DFT results

With PBE, we obtain for rock salt ThSb a mass density of 9.09 g/cc, a cohesive energy of 5.40 eV atom⁻¹ and a D(EF) of 0.81 per eV per atom.

Calculations on SmAlO₃ (R3̄c) with r2SCAN yield a mass density of 7.21 g/cc and an energy above the convex hull of competing phases of -36 meV/atom. In experiments on SmAlO3 (tetragonal), the density is 7.153 g/cm³ (X-ray density, X-ray powder diffraction).

With r2SCAN+rVV10, we obtain for TlBaOBr (P2₁/m) a mass density of 6.64 g/cc, an energy above the convex hull of competing phases of 24 meV/atom and a cohesive energy of 4.16 eV atom⁻¹.

With r2SCAN, we obtain for half-Heusler MgCuSb a mass density of 5.88 g/cc, an energy above the convex hull of competing phases of -50 meV/atom, a cohesive energy of 3.05 eV atom⁻¹ and a D(EF) of 0.11 per eV per atom.